Ta6FeIn [Pm-3, No. 200] by DFT (r2SCAN) -> mean spins by Hirshfeld partitioning (Fe) 2.41 μB
Sc4Co2Ni [R-3m, No. 166] by DFT (r2SCAN) (remark: The state that began with all its spins parallel has lost its moments, and lies 11 meV per spin above this order in r2SCAN, which is far less than parallel spins do in the model. So its spins don't follow the model, and none of these values can be relied on) -> mean spins by Hirshfeld partitioning (Co) 0.70 μB
V6CrAl [Pm-3] by DFT (r2SCAN) -> mean spins by Hirshfeld partitioning (Cr) 1.81 μB
V2Co2Pt [P4/mbm, No. 127] by DFT (r2SCAN) -> mean spins by Hirshfeld partitioning (Co) 0.69 μB
Ti4MnRu3 [P4/mmm, No. 123] by DFT (r2SCAN) -> mean spins by Hirshfeld partitioning (Mn) 2.41 μB
Ti8Mo2Fe [C2/m, No. 12] by DFT (r2SCAN) -> mean spins by Hirshfeld partitioning (Fe) 1.15 μB
Sc4FeAg3 [P4/mmm, No. 123] by DFT (r2SCAN) -> mean spins by Hirshfeld partitioning (Fe) 2.13 μB
Sc2FeSi2 [Immm, No. 71] by DFT (r2SCAN) -> mean spins by Hirshfeld partitioning (Fe) 1.86 μB
Y6VBi2 [P-62m, No. 189] by DFT (r2SCAN) -> mean spins by Hirshfeld partitioning (V) 2.74 μB
Ti2CrAg [P4/mmm, No. 123] by DFT (r2SCAN) -> mean spins by Hirshfeld partitioning (Cr) 2.28 μB
TiTaMn [Imma, No. 74] by DFT (r2SCAN) -> mean spins by Hirshfeld partitioning (Mn) 1.90 μB
ZrCoIrZn [F-43m, No. 216] by DFT (r2SCAN) -> mean spins by Hirshfeld partitioning (Co) 1.28 μB
Y2CoP [P21/m, No. 11] by DFT (r2SCAN) -> mean spins by Hirshfeld partitioning (Co) 1.28 μB
Zr2FeRu [P4/mmm] by DFT (r2SCAN) -> mean spins by Hirshfeld partitioning (Fe) 1.53 μB
Ti2MnGa [P4/mmm, No. 123] by DFT (r2SCAN) -> mean spins by Hirshfeld partitioning (Mn) 3.40 μB
Ta3Co [Pm-3n, No. 223] by DFT (r2SCAN) -> mean spins by Hirshfeld partitioning (Co) 0.95 μB
NiV2Se5 [Cmcm, No. 63] by DFT (r2SCAN) -> mean spins by Hirshfeld partitioning (V) 0.90 μB
Nb6CrGa [Pm-3, No. 200] by DFT (r2SCAN) -> mean spins by Hirshfeld partitioning (Cr) 2.43 μB
ZrTaCr [Imma] by DFT (r2SCAN) -> mean spins by Hirshfeld partitioning (Cr) 2.41 μB
Hf2FeRu [P4/mmm] by DFT (r2SCAN) -> mean spins by Hirshfeld partitioning (Fe) 1.00 μB
Zr3Co2RuGa3 [P-62m] by DFT (r2SCAN) -> mean spins by Hirshfeld partitioning (Co) 0.96 μB
Ti4Co2In5 [P2/m, No. 10] by DFT (r2SCAN) -> mean spins by Hirshfeld partitioning (Co) 0.95 μB
Ti2MnGa2 [P4/mbm, No. 127] by DFT (r2SCAN) -> mean spins by Hirshfeld partitioning (Mn) 3.41 μB
Ti2CrPt2CuAl2 [P-4m2] by DFT (r2SCAN) (remark: The state that began with all its spins parallel has moments of quite other sizes, and lies 204 meV per spin above this order in r2SCAN, which is far more than in the model. So its spins don't follow the model, and none of these values can be relied on) -> mean spins by Hirshfeld partitioning (Cr) 0.50 μB
Y12Co6In [Im-3] by DFT (r2SCAN) -> mean spins by Hirshfeld partitioning (Co) 0.89 μB
Ta6MnIn [Pm-3, No. 200] by DFT (r2SCAN) -> mean spins by Hirshfeld partitioning (Mn) 3.03 μB
ordered Zr0.5Ti0.5Fe [P4/mmm, No. 123] by DFT (r2SCAN) -> mean spins by Hirshfeld partitioning (Fe) 1.78 μB
Hf2CoGa [P21/m, No. 11] by DFT (r2SCAN) (remark: The state that began with all its spins parallel has lost its moments, and lies 20 meV per spin above this order in r2SCAN, which is far less than parallel spins do in the model. So its spins don't follow the model, and none of these values can be relied on) -> mean spins by Hirshfeld partitioning (Co) 0.90 μB
Sc6MnAl2 [P-62m] by DFT (r2SCAN) -> mean spins by Hirshfeld partitioning (Mn) 3.58 μB
La12Co6Ge [Im-3] by DFT (r2SCAN) -> mean spins by Hirshfeld partitioning (Co) 0.80 μB
ZrTiMn [Imma, No. 74] by DFT (r2SCAN) -> mean spins by Hirshfeld partitioning (Mn) 3.07 μB
Zr3Co2AuAl3 [P-62m, No. 189] by DFT (r2SCAN) -> mean spins by Hirshfeld partitioning (Co) 1.19 μB